r2SCAN predicts that Al2Nb3Ti3 [Pmmm] has an average interband contribution to Im(ε) in the 800–2500 nm range of 46. r2SCAN predicts that Rh2Sc3Y [Pmc2_1] has an average interband contribution to Im(ε) in the 800–2500 nm range of 33.